Calculated properties

* amorphous Al2SiO5, one Ne atom, at one cell's lowest site, centred 2.59 Å from the nearest atom of the undisturbed glass, closest contact Ne to O 2.64 Å: r²SCAN on r²SCAN+rVV10 geometries (remark: not checked against measurements; a learned potential made the glass) solution energy (relative to the free gas, negative if bound) 0.06 eV
* Si44O66 model of amorphous SiOₓ with x = 1.5, one He atom: r²SCAN+rVV10 (remark: not checked against measurements; the glass is a bond-switching model) solution energy at the most stable site (relative to the free gas, negative if bound, median of 5 cells) -0.05 eV, energy of solution from the free gas into the most stable site, zero-point energy included (negative if bound, median of 5 simulation cells) -0.03 eV
* added oxygen atom in amorphous NbN, averaged over supercells, no ZPE correction: PBEsol on rescaled r²SCAN geometries (remark: not checked against measurements; a cell of the glass isn't fully settled; the settled glass's own saddles weren't calculated, which makes the barrier unsure; for H in metallic glasses such barriers are mostly above the measured ones; a learned potential made the glass) overall activation barrier per atom for permeation from triplet O2 in the gas phase -1.14 eV
* subsurface interstitial F under the stepped Ir(211) surface, the most weakly bound atom of an adsorbed layer of 9.6 F atoms/nm² (7 per cell), with the others left on the surface, most stable site 2.15 to 4.3 Å deep: BEEF-vdW on rescaled rev-vdW-DF2 geometries (remark: the same calculation in rev-vdW-DF2 missed its lab check on pure metals) relative energy vs. surface F 5.84 eV
* amorphous phase of GeSe, one He atom, at one cell's bottleneck, in a ring of 11 Ge and 5 Se atoms, centred 2.15 Å from the nearest atom of the undisturbed glass, closest contact He to Se 2.54 Å: PBE0-D3(BJ) on r²SCAN+rVV10 geometries (remark: not checked against measurements; a learned potential made the glass) permeation barrier (highest point on the lowest-barrier path through the glass, relative to the free gas) 0.62 eV, energy barrier for diffusion along the easiest path through the glass (highest point minus lowest-energy site) 0.57 eV
* bare anatase TiO2(101), surface Ti atom (bonded to 5 O, and to O of the adsorbate; 0.7 Å below the adsorbate-free surface's top heavy atom) beside intact adsorbed iPrOH, coverage 0.86 per nm²: HSE06 ΔSCF on r²SCAN+rVV10 geometries (remark: its calibration, in a metal, may not carry over; less sure for a transition metal in a compound) Ti 2p3/2 BE (vs. E_vac of the adsorbate-free surface, one-point calibration to experiment) 463.73 eV
* cubic ordered Mg0.25Zn0.75Se (P-43m, cubic), K at the Zn position, chemically ordered alloy: DD-RSH-CAM (remark: this charge state isn't settled) d_min(K–Se), q = -1 2.90 Å, K off-site displacement, q = -1 0.32 Å
* a-In–Ga–Zn–O with cation ratio In:Ga:Zn = 1:2:1, H atom (of a hydroxyl; nearest O at 0.980 and 2.12 Å; its O has Ga at 1.89 Å (which has 4 O), Ga at 1.99 Å (5 O)) at interstitial H (charge -1; as a hydroxyl; nearest metals Ga at 2.4 Å, Ga at 2.4 Å, In at 2.8 Å, Ga at 2.9 Å and Ga at 3.0 Å): r2SCAN (remark: such values missed their lab check, which had only other elements; a learned potential made the glass; it may ionize in a larger cell; metals trap two of the electrons, and in HSE06 such forms are almost never as stable as charge +1; includes a lasting rearrangement of the glass) quadrupolar coupling C_Q(²H) 0.250 MHz, quadrupolar asymmetry parameter η_Q 0.14
* CaF2(111), reaction Ca* + 2 F* + HNMe2(g) → Ca vacancy + CaF(NMe2)(g) + HF(g) at a top Ca atom (originally bonded to 7 F), 1.52 nm² surface cell: rev-vdW-DF2//r²SCAN+rVV10 (remark: r2SCAN+rVV10 missed its lab check on which materials etch) overall reaction energy per atom removed 7.54 eV
* otherwise clean AlSb(110) surface, reaction AsH3(g) + CH3* → AsH2* + CH4(g) (exchange with a surface group; the molecule's H atom bonds to the surface group's C atom, and the rest of the molecule stays on the surface) at a surface Al atom, neighbouring Sb capped by H, 1.61 nm² simulation cell: transition-state theory on rev-vdW-DF2//r²SCAN+rVV10 (remark: not checked against measurements) log10 r (r in s⁻¹ per free site), from the gas phase at 1 Torr and 400 °C -0.7, log10 r (r in s⁻¹ per free site), from the gas phase at 1 Torr and 550 °C -0.3, log10 r (r in s⁻¹ per free site), from the gas phase at 1 Torr and 700 °C 0.1, lg(k/s⁻¹), adsorbed state → TS, at 400 °C 4.8, lg(k/s⁻¹), adsorbed state → TS, at 550 °C 6.0, lg(k/s⁻¹), adsorbed state → TS, at 700 °C 6.9
* N2H4* dissociation to NH2NH* + H* on CH2CHCH2/Ru(0001) with 2.9 CH2CHCH2 species/nm², surface cell area 1.02 nm²: harmonic transition-state theory on optB88-vdW//rev-vdW-DF2 (remark: the same calculation in rev-vdW-DF2 missed its lab check on clean surfaces' barriers; any barrier to entering the layer is left out) log₁₀ of the reaction probability per gas-surface collision at 300 °C, without blocking by the layer -0.1
* galena (PbS) (Fm-3m), interstitial Fe: r²SCAN+rVV10 Bader charge of the Fe atom in charge state +3 1.12 e, Bader charge of the Fe atom in charge state +2 0.94 e, Bader charge of the Fe atom in charge state +1 0.74 e
* CH3 on (211)-oriented rhodium with a preadsorbed MeCp density of 1.7 × 10¹⁴ cm⁻², surface cell area 1.78 nm²: RPBE//rev-vdW-DF2 (remark: the same calculation in rev-vdW-DF2 missed its lab check on clean surfaces; the layer has a lower arrangement that the search missed; the clean surface's cell may differ in width) ΔΔE_ads vs. clean surface (positive = weaker binding) -0.12 eV
* silicon, Co in an interstitial position (Co_i), q = 0, S = 1/2, approximately D_3d symmetry: DD-PBE0 on HSE06 geometries (remark: not HSE06's ground state) total spin population on the Co atoms 1.10 electrons, total spin population on the Si atoms -0.10 electrons
* intermetallic Mo3Al (Pm-3n, cubic), structure type Cr3Si, shear plane (011), shear direction [100], other σ_ij = 0: PBEsol (remark: the same calculation in r2SCAN missed its lab check) ideal shear strength (ISS) taken as the first peak in true stress 24.4 GPa
* Langmuir–Hinshelwood step HCOOH* + Br* → HCOO* + HBr* on the (321) surface of Mo precovered with 6.3 Br per nm², surface cell area 1.11 nm²: harmonic transition-state theory on rev-vdW-DF2 (remark: this method missed its lab check on clean surfaces' barriers; the layer rearranges into a higher form than its reference, and a lower one may exist) log10 of the forward rate constant in s⁻¹ at 200 °C, per site at unit coverages 1.7, log10 of the forward rate constant in s⁻¹ at 300 °C, per site at unit coverages 3.8, log10 of the forward rate constant in s⁻¹ at 400 °C, per site at unit coverages 5.2, log10 k_b (s⁻¹ per site, unit coverages) at 300 °C 9.6